DFT results

* Y3Au2Ga9 in Immm, orthorhombic: r2SCAN elastic constant (C44) 54.1 GPa, elastic constant (C55) 59.8 GPa, elastic constant (C66) 39.6 GPa